Computed values

PBE predicts that the (100) facet of BaNi2P2 (I4/mmm) (slab thickness = 4.0 Å) has a mean nearest-neighbour (NN) spacing of 2.355 Å, a film thickness t from the outermost nuclear positions of 2.802 Å and a minimum interatomic distance of 2.167 Å.
PBEsol predicts that the (11-20) surface of ScAlO3 (R3m) (8.0 Å film) has a mean nearest-neighbour (NN) spacing of 1.871 Å, a film thickness t from the outermost nuclear positions of 7.686 Å and a minimum interatomic distance of 1.751 Å.
PBE+D3(BJ) predicts that a nanosheet of bismuth iodide (BiI3) (P-31m) (1-layer) has a mean nearest-neighbour (NN) spacing of 3.098 Å, a z_max − z_min of the atomic positions of 3.648 Å and a lattice parameter a of 7.541 Å.
PBEsol gives the (001) surface of eta-AuSn4 (Ccce) (9.8 Å film) a mean nearest-neighbour (NN) spacing of 2.776 Å, a film thickness t from the outermost nuclear positions of 8.729 Å and a minimum interatomic distance of 2.725 Å.
PBE gives a film, in (0001) orientation, of niobium(IV) carbide (NbC) (≈9 Å thick, Nb → In substitution at the outermost Nb sites) a mean nearest-neighbour (NN) spacing of 2.156 Å, a z_max − z_min of the atomic positions of 7.448 Å and a minimum distance d_min from a substitution site to any atom in the rest of the slab of 2.171 Å.
PBEsol predicts that the (110) surface of anatase-type ZrO2 (I41/amd) (7.1 Å film) has a mean nearest-neighbour (NN) spacing of 1.986 Å, a film thickness t from the outermost nuclear positions of 5.843 Å and a minimum interatomic distance of 1.924 Å.
LDA predicts that the (11-20) facet of manganese(II) telluride (MnTe) (P63/mmc) (slab thickness = 6.1 Å) has a mean nearest-neighbour (NN) spacing of 2.536 Å, a film thickness t from the outermost nuclear positions of 4.263 Å and a minimum interatomic distance of 2.505 Å.
PBE gives the (101) facet of L10 NiPt (slab thickness = 4.3 Å) a mean nearest-neighbour (NN) spacing of 2.595 Å, a film thickness t from the outermost nuclear positions of 2.175 Å and a minimum interatomic distance of 2.595 Å.
PBE gives a film, in (110) orientation, of sodium lanthanum oxide (NaLaO2) (≈8 Å thick, La → Dy substitution at the outermost La sites) a mean nearest-neighbour (NN) spacing of 2.254 Å, a z_max − z_min of the atomic positions of 6.614 Å and a minimum distance d_min from a substitution site to any atom in the rest of the slab of 2.143 Å.
PBE predicts that the (11-20) facet of WSiC2 (R3m) (slab thickness = 4.7 Å) has a mean nearest-neighbour (NN) spacing of 1.876 Å, a film thickness t from the outermost nuclear positions of 3.278 Å and a minimum interatomic distance of 1.809 Å.
PBE gives the (11-20) surface of In2AlPAs2 (P3m1) (4.2 Å film) a mean nearest-neighbour (NN) spacing of 2.479 Å, a film thickness t from the outermost nuclear positions of 2.845 Å and a minimum interatomic distance of 2.423 Å.
PBE predicts that the (010) facet of ordered In0.8Al0.2P0.8Sb0.2 (Cm) (slab thickness = 4.2 Å) has a mean nearest-neighbour (NN) spacing of 2.475 Å, a film thickness t from the outermost nuclear positions of 3.420 Å and a minimum interatomic distance of 2.305 Å.